GaAlN2 in #166
functional: DD-RSH-CAM
calculated energy gap: 4.3 eV